Simulation summary

ZnTaN2 (Pmma) by r2SCAN => total magnetic moment per atom 0.00 μB/atom
SiB2CS2 (R-3m) by HSE06 => theoretical E_g 2.48 eV
BeGa2SiN4 (Pc) by r2SCAN => ΔH_f -1.00 eV/atom
ZrSnS3 (102) surface (Pnma) by r2SCAN => surface energy γ 0.15 J/m^2
YMoSbO7 (P21/m) by r²SCAN+rVV10 => ΔH_f -2.40 eV/atom
YReNSeF2 (P-1) by r²SCAN+rVV10 => theoretical direct gap E_g^dir 1.56 eV
BaCrS3 (P212121) by r2SCAN => ΔH_f -1.40 eV/atom
Ni2SiO5 (Pm) by r²SCAN+U => ΔH_f -1.76 eV/atom